KAcCuO₃ (C2/m)
functional: r²SCAN+U
energy of formation: -2.2 eV per atom